{"formula": "triclinic MnTe₁₀Ti₅", "sg": "P-1, #2", "xc": "r2SCAN+rVV10", "avg. Bader vol. (Mn) [Å^3]": 12.8, "avg. Bader vol. (Ti) [Å^3]": 11.1, "avg. Bader vol. (Te) [Å^3]": 35.2}
{"formula": "monoclinic BiCa₂Pt₂", "sg": "C2/c, #15", "xc": "DFT (r2SCAN)", "free-carrier plasma energy without interband screening [eV]": 3.16, "smallest eigenvalue of the unscreened plasma frequency tensor [eV]": 2.26, "lowest-energy plasmon [eV]": 11.64, "opaque-surface solar absorptance α_sol [%]": 50, "visible light transmittance of a 10 nm film [%]": 29, "hyperbolic bandwidth [eV]": 0.00}
{"formula": "monoclinic C₂H₃Cd₂N₃O₅S", "sg": "C2/c, #15", "xc": "r2SCAN+rVV10", "E_form [eV per atom]": -0.80}
{"formula": "monoclinic B₂H₂In₂Na₂O₁₈P₄", "sg": "P2₁/c, #14", "xc": "DFT (r2SCAN)", "energy above the convex hull [meV per atom]": 0.0, "cohesive energy [eV per atom]": 5.23, "volumetric mass density [g/cm³]": 3.53, "measured": "B2H2In2Na2O18P4 (monoclinic): density 3.513 g/cm³ (calculated from X-ray cell)"}
{"formula": "monoclinic Ga₁₁LaRh", "sg": "C2/m, #12", "xc": "DFT (r2SCAN)", "La-5d N(EF) per eV per La atom": 0.43, "La-4f N(EF) per eV per La atom": 0.17, "Rh-4d N(EF) per eV per Rh atom": 0.41, "Ga-4s N(EF) per eV per Ga atom": 0.091, "Ga-4p N(EF) per eV per Ga atom": 0.22}
{"formula": "monoclinic Ni₇Pt₃", "sg": "C2/m, #12", "xc": "DFT (r2SCAN)", "plasma energy [eV]": 5.65, "r.m.s. Fermi speed [×10⁵ m/s]": 3.66, "interconnect figure of merit ρλ [×10⁻¹⁶ Ω m²]": 7.45, "ωp,min [eV]": 5.43, "Drude plasma energy (maximum over directions) [eV]": 6.05, "resistivity × MFP along the best axis [×10⁻¹⁶ Ω m²]": 6.43}
{"formula": "rhombohedral KPt₂S₃", "sg": "R-3m, #166", "xc": "DFT (r2SCAN)", "Vzz(K) [×10²¹ V/m²]": -1.95, "η of the EFG at K": 0.00, "K quadrupolar coupling magnitude [MHz]": 2.84, "highest ν_NQR(K) [MHz]": 1.42, "Vzz(S) [×10²¹ V/m²]": -6.40, "η of the EFG at S": 0.33}
{"formula": "triclinic C₁₆H₁₇BrN₂O₄", "sg": "P-1, #2", "xc": "r2SCAN with spin–orbit coupling", "hole-band spin splitting [meV]": 0.00, "k-linear spin-splitting coefficient of the valence band [eV Å]": 0.00, "energy separation of the spin-split conduction bands [meV]": 0.00, "coefficient α of the linear-in-k spin splitting in the conduction band [eV Å]": 0.00}
{"formula": "orthorhombic AgRbS₃Th", "sg": "Cmcm, #63", "xc": "r2SCAN+rVV10", "second-order elastic constant C11 [GPa]": 95.5, "second-order elastic constant C12 [GPa]": 19.9, "second-order elastic constant C13 [GPa]": 16.4, "second-order elastic constant C22 [GPa]": 37.3, "second-order elastic constant C23 [GPa]": 16.3, "second-order elastic constant C33 [GPa]": 114}
{"formula": "orthorhombic B₁₀La₂Rh", "sg": "Pbam, #55", "xc": "DFT (r2SCAN)", "free-carrier plasma energy without interband screening [eV]": 2.97, "smallest eigenvalue of the unscreened plasma frequency tensor [eV]": 2.63, "lowest-energy plasmon [eV]": 16.82, "opaque-surface solar absorptance α_sol [%]": 58, "visible light transmittance of a 10 nm film [%]": 36, "hyperbolic bandwidth [eV]": 0.00}
{"formula": "tetragonal O₂SeY₂", "sg": "I4/mmm, #139", "xc": "hybrid DFT (HSE06)", "computed smallest direct band-gap energy Eg,dir [eV]": 3.46, "computed energy gap including spin-orbit interaction [eV]": 2.96}
{"formula": "monoclinic AcMoN₃", "sg": "C2/c, #15", "xc": "DFT (r2SCAN)", "V/N [Å³/atom]": 17.4}
{"formula": "rock-salt LuS", "xc": "DFT (r2SCAN)", "400–700 nm absorption cross section per volume of a sphere in water in the small-particle limit [μm²/μm³]": 66, "700–1350 nm absorption cross section per volume of a sphere in water in the small-particle limit [μm²/μm³]": 1.7}
{"formula": "rhombohedral Ni₂S₃", "sg": "R-3c, #167", "xc": "DFT (r2SCAN)", "λ at the reflectance dip [nm]": 670, "minimum reflectance of the dip [%]": 51}
{"formula": "orthorhombic LaRhS₃", "sg": "Pnma, #62", "xc": "r2SCAN with spin–orbit coupling", "hole-band spin splitting [meV]": 0.00, "k-linear spin-splitting coefficient of the valence band [eV Å]": 0.00, "energy separation of the spin-split conduction bands [meV]": 0.00, "coefficient α of the linear-in-k spin splitting in the conduction band [eV Å]": 0.00}
{"formula": "YZn2Si2", "sg": "I4/mmm", "xc": "DFT (r2SCAN)", "optical reflectivity R at 450 nm [%]": 52, "optical reflectivity R at 550 nm [%]": 57, "optical reflectivity R at 633 nm [%]": 62, "optical reflectivity R at 650 nm [%]": 62}